DFT results

1,2,4-triazole adsorbed on α-cristobalite SiO2(101) with 4.9 single silanols per nm², not dissociated, surface concentration 0.61E14 cm-2 by RPBE-D3//r2SCAN+rVV10 (remark: the same calculation in r2SCAN+rVV10 missed its lab check) -> adsorption energy (negative if bound) -0.99 eV